According to HSE06, zinc at a substitutional site complexed with nitrogen at a substitutional site in Si-I (in its lowest form at each charge) has a relaxation volume in charge state 0 of -22.1 Å3, a (dE_f/dε_∥)_min over orientations, (001) biaxial strain, tension positive, q = 0 of 128 meV/%, a largest (most positive or least negative) strain derivative of the formation energy among defect orientations, (001) biaxial tension, q = 0 of 192 meV/%, a strain sensitivity of the defect formation energy under [110] uniaxial tensile stress, signed minimum over orientations (q = 0) of 49 meV/% and a rate of change of the formation energy with uniaxial-stress tensile strain along [110], q = 0, highest value over orientations of 130 meV/%.
According to DD-r²SCAN, a substitutional mercury impurity at the hafnium site in monoclinic HfO2 (in its lowest form at each charge) (remark: not checked against measurements) has a charge-state -1 relaxation volume, Fermi level pinned to the valence band edge of 8.8 Å3 and a trace of the relaxation volume tensor for q = -1, E_F at the CBM of 7.5 Å3.
At the HSE06 level, an oxygen vacancy complexed with a substitutional chlorine impurity at the oxygen site in sapphire (Al2O3) (in its lowest form at each charge) (remark: the pair may not be bound; not checked against measurements) shows a charge-state +2 relaxation volume, Fermi level pinned to the valence band edge of 13.4 Å3 and a trace of the relaxation volume tensor for q = +2, E_F at the CBM of 29.9 Å3.
At the r2SCAN level, a substitutional nickel impurity at the silicon site in 3C-CSi (in its lowest form at each charge) (remark: not checked against measurements) shows a charge-state +1 relaxation volume, Fermi level pinned to the valence band edge of 0.7 Å3, a trace of the relaxation volume tensor for q = +1, E_F at the CBM of 0.3 Å3, a strain derivative of the defect formation energy, dE_f/dε, for biaxial tension in the (001) plane, q = +1, E_F at the VBM of -14 meV/%, a lowest slope of formation energy vs. tensile strain among defect orientations, uniaxial stress along [110], charge +1, Fermi level at the valence band maximum of -7 meV/% and a maximum strain derivative of the defect formation energy over orientations, uniaxial tension along [110], charge state +1, Fermi level at the VBM of -7 meV/%.
According to DD-r²SCAN, a substitutional germanium impurity at the aluminum site in zinc-blende AlAs (in its lowest form at each charge) (remark: not checked against measurements) has a relaxation volume in charge state 0 of 5.1 Å3, a biaxial strain coefficient of the formation energy, (001) plane, tensile strain positive, charge state q = 0 of -26 meV/% and a dE_f/dε (uniaxial stress ∥ [110], tensile ε > 0, q = 0) of -13 meV/%.
According to HSE06, a substitutional magnesium impurity at the aluminum site in w-AlN (in its lowest form at each charge) (remark: not checked against measurements) has a relaxation volume in charge state 0 of 5.4 Å3, a biaxial strain coefficient of the formation energy, (001) plane, tensile strain positive, charge state q = 0 of -176 meV/% and a dE_f/dε (uniaxial stress ∥ [100], tensile ε > 0, q = 0) of -62 meV/%.